{"compound": "orthorhombic MgGeN2", "space_group": "Pna21", "system": "temperature: 300, mass of: Ge, mass: 118.7", "method": "Boltzmann equation in the hybrid HSE06, with Ge's mass set to 118.7", "average lattice thermal conductivity at 300 K from the Boltzmann transport equation (HSE06, mass of one element changed) [W/m-K]": 58.46, "κ_L along the highest-κ_L direction with one element's mass modified (BTE, HSE06, 300 K) [W/m-K]": 61.21, "lattice thermal conductivity along the least conductive direction at 300 K (BTE, HSE06, atomic mass of one element changed) [W/m-K]": 55.89, "lattice thermal conductivity anisotropy ratio κ_max/κ_min at 300 K (BTE, HSE06, one element's mass changed)": 1.10, "HSE06-BTE mean phonon thermal conductivity κ_ph at 300 K with no isotope disorder and the mass of one element substituted [W/m-K]": 65.90, "mean relative phonon linewidth at 300 K (BTE, HSE06, one element's mass changed) [%]": 0.41}
{"compound": "FeGa3", "space_group": "P42/mnm", "system": "temperature: 300, mass of: Fe, mass: 300.0", "method": "Boltzmann equation in the hybrid HSE06, with Fe's mass set to 300", "average lattice thermal conductivity at 300 K from the Boltzmann transport equation (HSE06, mass of one element changed) [W/m-K]": 5.61, "κ_L along the highest-κ_L direction with one element's mass modified (BTE, HSE06, 300 K) [W/m-K]": 5.96, "lattice thermal conductivity along the least conductive direction at 300 K (BTE, HSE06, atomic mass of one element changed) [W/m-K]": 4.89, "lattice thermal conductivity anisotropy ratio κ_max/κ_min at 300 K (BTE, HSE06, one element's mass changed)": 1.22, "HSE06-BTE mean phonon thermal conductivity κ_ph at 300 K with no isotope disorder and the mass of one element substituted [W/m-K]": 5.66, "mean relative phonon linewidth at 300 K (BTE, HSE06, one element's mass changed) [%]": 1.30}
{"compound": "Zn4OS3", "space_group": "P-43m", "system": "temperature: 300, mass of: O, mass: 32.1", "method": "Boltzmann equation in the hybrid HSE06, with O's mass set to 32.1", "average lattice thermal conductivity at 300 K from the Boltzmann transport equation (HSE06, mass of one element changed) [W/m-K]": 16.52, "κ_L along the highest-κ_L direction with one element's mass modified (BTE, HSE06, 300 K) [W/m-K]": 16.52, "lattice thermal conductivity along the least conductive direction at 300 K (BTE, HSE06, atomic mass of one element changed) [W/m-K]": 16.52, "lattice thermal conductivity anisotropy ratio κ_max/κ_min at 300 K (BTE, HSE06, one element's mass changed)": 1.00, "HSE06-BTE mean phonon thermal conductivity κ_ph at 300 K with no isotope disorder and the mass of one element substituted [W/m-K]": 16.95, "mean relative phonon linewidth at 300 K (BTE, HSE06, one element's mass changed) [%]": 2.25}
{"compound": "K2HfO3", "space_group": "P6_3/mcm", "system": "temperature: 300, mass of: K, mass: 156.0", "method": "Boltzmann equation in the hybrid HSE06, with K's mass set to 156", "average lattice thermal conductivity at 300 K from the Boltzmann transport equation (HSE06, mass of one element changed) [W/m-K]": 3.36, "κ_L along the highest-κ_L direction with one element's mass modified (BTE, HSE06, 300 K) [W/m-K]": 3.84, "lattice thermal conductivity along the least conductive direction at 300 K (BTE, HSE06, atomic mass of one element changed) [W/m-K]": 2.38, "lattice thermal conductivity anisotropy ratio κ_max/κ_min at 300 K (BTE, HSE06, one element's mass changed)": 1.61, "HSE06-BTE mean phonon thermal conductivity κ_ph at 300 K with no isotope disorder and the mass of one element substituted [W/m-K]": 3.39, "mean relative phonon linewidth at 300 K (BTE, HSE06, one element's mass changed) [%]": 2.24}
{"compound": "GaAlO3", "space_group": "Pna2_1", "system": "temperature: 300, mass of: Ga, mass: 27.0", "method": "Boltzmann equation in the hybrid HSE06, with Ga's mass set to 27", "average lattice thermal conductivity at 300 K from the Boltzmann transport equation (HSE06, mass of one element changed) [W/m-K]": 5.82, "κ_L along the highest-κ_L direction with one element's mass modified (BTE, HSE06, 300 K) [W/m-K]": 6.78, "lattice thermal conductivity along the least conductive direction at 300 K (BTE, HSE06, atomic mass of one element changed) [W/m-K]": 5.34, "lattice thermal conductivity anisotropy ratio κ_max/κ_min at 300 K (BTE, HSE06, one element's mass changed)": 1.27, "HSE06-BTE mean phonon thermal conductivity κ_ph at 300 K with no isotope disorder and the mass of one element substituted [W/m-K]": 5.87, "mean relative phonon linewidth at 300 K (BTE, HSE06, one element's mass changed) [%]": 1.75}
{"compound": "baddeleyite-type niobium oxynitride", "system": "temperature: 300, grain: 20, mass of: Nb, mass: 180.9", "method": "Boltzmann equation in the hybrid HSE06, with Nb's mass set to 180.9", "average lattice thermal conductivity at 300 K from the Boltzmann transport equation (HSE06, mass of one element changed) [W/m-K]": 20.07, "κ_L along the highest-κ_L direction with one element's mass modified (BTE, HSE06, 300 K) [W/m-K]": 20.88, "lattice thermal conductivity along the least conductive direction at 300 K (BTE, HSE06, atomic mass of one element changed) [W/m-K]": 19.18, "lattice thermal conductivity anisotropy ratio κ_max/κ_min at 300 K (BTE, HSE06, one element's mass changed)": 1.09, "HSE06-BTE mean phonon thermal conductivity κ_ph at 300 K with no isotope disorder and the mass of one element substituted [W/m-K]": 20.08, "mean relative phonon linewidth at 300 K (BTE, HSE06, one element's mass changed) [%]": 0.95}
{"compound": "CuMg2InS4", "space_group": "I-42m", "system": "temperature: 300, mass of: Mg, mass: 65.4", "method": "Boltzmann equation in the hybrid HSE06, with Mg's mass set to 65.4", "average lattice thermal conductivity at 300 K from the Boltzmann transport equation (HSE06, mass of one element changed) [W/m-K]": 8.72, "κ_L along the highest-κ_L direction with one element's mass modified (BTE, HSE06, 300 K) [W/m-K]": 8.82, "lattice thermal conductivity along the least conductive direction at 300 K (BTE, HSE06, atomic mass of one element changed) [W/m-K]": 8.53, "lattice thermal conductivity anisotropy ratio κ_max/κ_min at 300 K (BTE, HSE06, one element's mass changed)": 1.03, "HSE06-BTE mean phonon thermal conductivity κ_ph at 300 K with no isotope disorder and the mass of one element substituted [W/m-K]": 8.82, "mean relative phonon linewidth at 300 K (BTE, HSE06, one element's mass changed) [%]": 2.81}
{"compound": "Cs2Mg3Te4", "space_group": "Ibam", "system": "temperature: 300, mass of: Mg, mass: 72.0", "method": "Boltzmann equation in the hybrid HSE06, with Mg's mass set to 72", "average lattice thermal conductivity at 300 K from the Boltzmann transport equation (HSE06, mass of one element changed) [W/m-K]": 0.50, "κ_L along the highest-κ_L direction with one element's mass modified (BTE, HSE06, 300 K) [W/m-K]": 0.64, "lattice thermal conductivity along the least conductive direction at 300 K (BTE, HSE06, atomic mass of one element changed) [W/m-K]": 0.33, "lattice thermal conductivity anisotropy ratio κ_max/κ_min at 300 K (BTE, HSE06, one element's mass changed)": 1.96, "HSE06-BTE mean phonon thermal conductivity κ_ph at 300 K with no isotope disorder and the mass of one element substituted [W/m-K]": 0.51, "mean relative phonon linewidth at 300 K (BTE, HSE06, one element's mass changed) [%]": 2.78}
{"compound": "MgZnS2", "space_group": "Pna21", "system": "temperature: 300, grain: 20, mass of: Zn, mass: 24.3", "method": "Boltzmann equation in the hybrid HSE06, with Zn's mass set to 24.3", "average lattice thermal conductivity at 300 K from the Boltzmann transport equation (HSE06, mass of one element changed) [W/m-K]": 26.68, "κ_L along the highest-κ_L direction with one element's mass modified (BTE, HSE06, 300 K) [W/m-K]": 27.21, "lattice thermal conductivity along the least conductive direction at 300 K (BTE, HSE06, atomic mass of one element changed) [W/m-K]": 25.90, "lattice thermal conductivity anisotropy ratio κ_max/κ_min at 300 K (BTE, HSE06, one element's mass changed)": 1.05, "HSE06-BTE mean phonon thermal conductivity κ_ph at 300 K with no isotope disorder and the mass of one element substituted [W/m-K]": 27.97, "mean relative phonon linewidth at 300 K (BTE, HSE06, one element's mass changed) [%]": 0.69}
{"compound": "wurtzite-derived Zn2PN3", "system": "temperature: 300, mass of: Zn, mass: 24.3", "method": "Boltzmann equation in the hybrid HSE06, with Zn's mass set to 24.3", "average lattice thermal conductivity at 300 K from the Boltzmann transport equation (HSE06, mass of one element changed) [W/m-K]": 41.81, "κ_L along the highest-κ_L direction with one element's mass modified (BTE, HSE06, 300 K) [W/m-K]": 47.56, "lattice thermal conductivity along the least conductive direction at 300 K (BTE, HSE06, atomic mass of one element changed) [W/m-K]": 38.75, "lattice thermal conductivity anisotropy ratio κ_max/κ_min at 300 K (BTE, HSE06, one element's mass changed)": 1.23, "HSE06-BTE mean phonon thermal conductivity κ_ph at 300 K with no isotope disorder and the mass of one element substituted [W/m-K]": 42.64, "mean relative phonon linewidth at 300 K (BTE, HSE06, one element's mass changed) [%]": 0.81}
{"compound": "CuCdAlTe3", "space_group": "Cc", "system": "temperature: 300, mass of: Al, mass: 88.0", "method": "Boltzmann equation in the hybrid HSE06, with Al's mass set to 88", "average lattice thermal conductivity at 300 K from the Boltzmann transport equation (HSE06, mass of one element changed) [W/m-K]": 4.36, "κ_L along the highest-κ_L direction with one element's mass modified (BTE, HSE06, 300 K) [W/m-K]": 4.77, "lattice thermal conductivity along the least conductive direction at 300 K (BTE, HSE06, atomic mass of one element changed) [W/m-K]": 4.01, "lattice thermal conductivity anisotropy ratio κ_max/κ_min at 300 K (BTE, HSE06, one element's mass changed)": 1.19, "HSE06-BTE mean phonon thermal conductivity κ_ph at 300 K with no isotope disorder and the mass of one element substituted [W/m-K]": 4.40, "mean relative phonon linewidth at 300 K (BTE, HSE06, one element's mass changed) [%]": 1.70}
{"compound": "ordered Mg0.2Zn0.8O", "space_group": "P3m1", "system": "temperature: 300, mass of: Mg, mass: 65.4", "method": "Boltzmann equation in the hybrid HSE06, with Mg's mass set to 65.4", "average lattice thermal conductivity at 300 K from the Boltzmann transport equation (HSE06, mass of one element changed) [W/m-K]": 42.74, "κ_L along the highest-κ_L direction with one element's mass modified (BTE, HSE06, 300 K) [W/m-K]": 46.70, "lattice thermal conductivity along the least conductive direction at 300 K (BTE, HSE06, atomic mass of one element changed) [W/m-K]": 34.82, "lattice thermal conductivity anisotropy ratio κ_max/κ_min at 300 K (BTE, HSE06, one element's mass changed)": 1.34, "HSE06-BTE mean phonon thermal conductivity κ_ph at 300 K with no isotope disorder and the mass of one element substituted [W/m-K]": 47.40, "mean relative phonon linewidth at 300 K (BTE, HSE06, one element's mass changed) [%]": 0.86}
{"compound": "BeTe", "space_group": "F-43m", "system": "temperature: 300, mass of: Be, mass: 84.0", "method": "Boltzmann equation in the hybrid HSE06, with Be's mass set to 84", "average lattice thermal conductivity at 300 K from the Boltzmann transport equation (HSE06, mass of one element changed) [W/m-K]": 34.11, "κ_L along the highest-κ_L direction with one element's mass modified (BTE, HSE06, 300 K) [W/m-K]": 34.11, "lattice thermal conductivity along the least conductive direction at 300 K (BTE, HSE06, atomic mass of one element changed) [W/m-K]": 34.11, "lattice thermal conductivity anisotropy ratio κ_max/κ_min at 300 K (BTE, HSE06, one element's mass changed)": 1.00, "HSE06-BTE mean phonon thermal conductivity κ_ph at 300 K with no isotope disorder and the mass of one element substituted [W/m-K]": 35.88, "mean relative phonon linewidth at 300 K (BTE, HSE06, one element's mass changed) [%]": 0.40}
{"compound": "Ga4GeO7", "space_group": "Pmn2_1", "system": "temperature: 300, mass of: Ge, mass: 118.7", "method": "Boltzmann equation in the hybrid HSE06, with Ge's mass set to 118.7", "average lattice thermal conductivity at 300 K from the Boltzmann transport equation (HSE06, mass of one element changed) [W/m-K]": 3.47, "κ_L along the highest-κ_L direction with one element's mass modified (BTE, HSE06, 300 K) [W/m-K]": 3.87, "lattice thermal conductivity along the least conductive direction at 300 K (BTE, HSE06, atomic mass of one element changed) [W/m-K]": 2.70, "lattice thermal conductivity anisotropy ratio κ_max/κ_min at 300 K (BTE, HSE06, one element's mass changed)": 1.43, "HSE06-BTE mean phonon thermal conductivity κ_ph at 300 K with no isotope disorder and the mass of one element substituted [W/m-K]": 3.50, "mean relative phonon linewidth at 300 K (BTE, HSE06, one element's mass changed) [%]": 1.88}
{"compound": "Li2MnGeO4", "space_group": "Pmn21", "system": "temperature: 300, mass of: Li, mass: 23.0", "method": "Boltzmann equation in the hybrid HSE06, with Li's mass set to 23", "remark": "without scattering by spins", "average lattice thermal conductivity at 300 K from the Boltzmann transport equation (HSE06, mass of one element changed) [W/m-K]": 8.97, "κ_L along the highest-κ_L direction with one element's mass modified (BTE, HSE06, 300 K) [W/m-K]": 11.09, "lattice thermal conductivity along the least conductive direction at 300 K (BTE, HSE06, atomic mass of one element changed) [W/m-K]": 6.60, "lattice thermal conductivity anisotropy ratio κ_max/κ_min at 300 K (BTE, HSE06, one element's mass changed)": 1.68, "HSE06-BTE mean phonon thermal conductivity κ_ph at 300 K with no isotope disorder and the mass of one element substituted [W/m-K]": 9.17, "a-axis lattice thermal conductivity at 300 K (BTE, HSE06, atomic mass of one element modified) [W/m-K]": 11.09}
{"compound": "BaMnTeO6", "space_group": "P312", "system": "temperature: 300, mass of: Ba, mass: 40.0", "method": "Boltzmann equation in the hybrid HSE06, with Ba's mass set to 40", "remark": "without scattering by spins", "average lattice thermal conductivity at 300 K from the Boltzmann transport equation (HSE06, mass of one element changed) [W/m-K]": 10.51, "κ_L along the highest-κ_L direction with one element's mass modified (BTE, HSE06, 300 K) [W/m-K]": 13.47, "lattice thermal conductivity along the least conductive direction at 300 K (BTE, HSE06, atomic mass of one element changed) [W/m-K]": 4.59, "lattice thermal conductivity anisotropy ratio κ_max/κ_min at 300 K (BTE, HSE06, one element's mass changed)": 2.94, "HSE06-BTE mean phonon thermal conductivity κ_ph at 300 K with no isotope disorder and the mass of one element substituted [W/m-K]": 10.63, "a-axis lattice thermal conductivity at 300 K (BTE, HSE06, atomic mass of one element modified) [W/m-K]": 13.47}
{"compound": "Zn3Al2SeS5", "space_group": "R3", "system": "temperature: 300, mass of: Se, mass: 200.6", "method": "Boltzmann equation in the hybrid HSE06, with Se's mass set to 200.6", "average lattice thermal conductivity at 300 K from the Boltzmann transport equation (HSE06, mass of one element changed) [W/m-K]": 7.01, "κ_L along the highest-κ_L direction with one element's mass modified (BTE, HSE06, 300 K) [W/m-K]": 7.12, "lattice thermal conductivity along the least conductive direction at 300 K (BTE, HSE06, atomic mass of one element changed) [W/m-K]": 6.79, "lattice thermal conductivity anisotropy ratio κ_max/κ_min at 300 K (BTE, HSE06, one element's mass changed)": 1.05, "HSE06-BTE mean phonon thermal conductivity κ_ph at 300 K with no isotope disorder and the mass of one element substituted [W/m-K]": 7.25, "mean relative phonon linewidth at 300 K (BTE, HSE06, one element's mass changed) [%]": 1.49}
{"compound": "MgZnSeS", "space_group": "P3m1", "system": "temperature: 300, mass of: Mg, mass: 65.4", "method": "Boltzmann equation in the hybrid HSE06, with Mg's mass set to 65.4", "average lattice thermal conductivity at 300 K from the Boltzmann transport equation (HSE06, mass of one element changed) [W/m-K]": 15.79, "κ_L along the highest-κ_L direction with one element's mass modified (BTE, HSE06, 300 K) [W/m-K]": 17.16, "lattice thermal conductivity along the least conductive direction at 300 K (BTE, HSE06, atomic mass of one element changed) [W/m-K]": 13.05, "lattice thermal conductivity anisotropy ratio κ_max/κ_min at 300 K (BTE, HSE06, one element's mass changed)": 1.31, "HSE06-BTE mean phonon thermal conductivity κ_ph at 300 K with no isotope disorder and the mass of one element substituted [W/m-K]": 16.73, "mean relative phonon linewidth at 300 K (BTE, HSE06, one element's mass changed) [%]": 1.30}
{"compound": "defect chalcopyrite manganese thiogallate", "system": "temperature: 300, mass of: Mn, mass: 200.6", "method": "Boltzmann equation in the hybrid HSE06, with Mn's mass set to 200.6", "remark": "without scattering by spins", "average lattice thermal conductivity at 300 K from the Boltzmann transport equation (HSE06, mass of one element changed) [W/m-K]": 8.16, "κ_L along the highest-κ_L direction with one element's mass modified (BTE, HSE06, 300 K) [W/m-K]": 8.25, "lattice thermal conductivity along the least conductive direction at 300 K (BTE, HSE06, atomic mass of one element changed) [W/m-K]": 7.97, "lattice thermal conductivity anisotropy ratio κ_max/κ_min at 300 K (BTE, HSE06, one element's mass changed)": 1.04, "HSE06-BTE mean phonon thermal conductivity κ_ph at 300 K with no isotope disorder and the mass of one element substituted [W/m-K]": 8.20, "a-axis lattice thermal conductivity at 300 K (BTE, HSE06, atomic mass of one element modified) [W/m-K]": 8.25}
{"compound": "Mg2InAsN4", "space_group": "Pmn2_1", "system": "temperature: 300, mass of: As, mass: 209.0", "method": "Boltzmann equation in the hybrid HSE06, with As's mass set to 209", "average lattice thermal conductivity at 300 K from the Boltzmann transport equation (HSE06, mass of one element changed) [W/m-K]": 47.62, "κ_L along the highest-κ_L direction with one element's mass modified (BTE, HSE06, 300 K) [W/m-K]": 58.30, "lattice thermal conductivity along the least conductive direction at 300 K (BTE, HSE06, atomic mass of one element changed) [W/m-K]": 34.27, "lattice thermal conductivity anisotropy ratio κ_max/κ_min at 300 K (BTE, HSE06, one element's mass changed)": 1.70, "HSE06-BTE mean phonon thermal conductivity κ_ph at 300 K with no isotope disorder and the mass of one element substituted [W/m-K]": 48.36, "mean relative phonon linewidth at 300 K (BTE, HSE06, one element's mass changed) [%]": 0.52}
{"compound": "TaBO4", "space_group": "I41/amd", "system": "temperature: 300, mass of: Ta, mass: 45.0", "method": "Boltzmann equation in the hybrid HSE06, with Ta's mass set to 45", "average lattice thermal conductivity at 300 K from the Boltzmann transport equation (HSE06, mass of one element changed) [W/m-K]": 61.48, "κ_L along the highest-κ_L direction with one element's mass modified (BTE, HSE06, 300 K) [W/m-K]": 77.56, "lattice thermal conductivity along the least conductive direction at 300 K (BTE, HSE06, atomic mass of one element changed) [W/m-K]": 53.44, "lattice thermal conductivity anisotropy ratio κ_max/κ_min at 300 K (BTE, HSE06, one element's mass changed)": 1.45, "HSE06-BTE mean phonon thermal conductivity κ_ph at 300 K with no isotope disorder and the mass of one element substituted [W/m-K]": 61.90, "mean relative phonon linewidth at 300 K (BTE, HSE06, one element's mass changed) [%]": 0.49}
{"compound": "CuSc5Se4", "space_group": "I4/m", "system": "temperature: 300, grain: 20, mass of: Cu, mass: 197.0", "method": "Boltzmann equation in the hybrid HSE06, with Cu's mass set to 197", "remark": "without scattering by electrons; metallic, and in good metals electrons carry most of the heat; the lattice part leaves out scattering by electrons, so may be too high", "average lattice thermal conductivity at 300 K from the Boltzmann transport equation (HSE06, mass of one element changed) [W/m-K]": 9.79, "κ_L along the highest-κ_L direction with one element's mass modified (BTE, HSE06, 300 K) [W/m-K]": 15.02, "lattice thermal conductivity along the least conductive direction at 300 K (BTE, HSE06, atomic mass of one element changed) [W/m-K]": 7.17, "lattice thermal conductivity anisotropy ratio κ_max/κ_min at 300 K (BTE, HSE06, one element's mass changed)": 2.09, "HSE06-BTE mean phonon thermal conductivity κ_ph at 300 K with no isotope disorder and the mass of one element substituted [W/m-K]": 10.23, "a-axis lattice thermal conductivity at 300 K (BTE, HSE06, atomic mass of one element modified) [W/m-K]": 7.17}
{"compound": "MgPt3O6", "space_group": "Cmmm", "system": "temperature: 300, mass of: Mg, mass: 200.0", "method": "Boltzmann equation in the hybrid HSE06, with Mg's mass set to 200", "average lattice thermal conductivity at 300 K from the Boltzmann transport equation (HSE06, mass of one element changed) [W/m-K]": 17.90, "κ_L along the highest-κ_L direction with one element's mass modified (BTE, HSE06, 300 K) [W/m-K]": 26.96, "lattice thermal conductivity along the least conductive direction at 300 K (BTE, HSE06, atomic mass of one element changed) [W/m-K]": 11.96, "lattice thermal conductivity anisotropy ratio κ_max/κ_min at 300 K (BTE, HSE06, one element's mass changed)": 2.25, "HSE06-BTE mean phonon thermal conductivity κ_ph at 300 K with no isotope disorder and the mass of one element substituted [W/m-K]": 18.62, "mean relative phonon linewidth at 300 K (BTE, HSE06, one element's mass changed) [%]": 1.10}
{"compound": "Mg2SnGeN4", "space_group": "Pc", "system": "temperature: 300, grain: 20, mass of: Ge, mass: 24.3", "method": "Boltzmann equation in the hybrid HSE06, with Ge's mass set to 24.3", "average lattice thermal conductivity at 300 K from the Boltzmann transport equation (HSE06, mass of one element changed) [W/m-K]": 43.18, "κ_L along the highest-κ_L direction with one element's mass modified (BTE, HSE06, 300 K) [W/m-K]": 44.75, "lattice thermal conductivity along the least conductive direction at 300 K (BTE, HSE06, atomic mass of one element changed) [W/m-K]": 42.09, "lattice thermal conductivity anisotropy ratio κ_max/κ_min at 300 K (BTE, HSE06, one element's mass changed)": 1.06, "HSE06-BTE mean phonon thermal conductivity κ_ph at 300 K with no isotope disorder and the mass of one element substituted [W/m-K]": 46.46, "mean relative phonon linewidth at 300 K (BTE, HSE06, one element's mass changed) [%]": 0.39}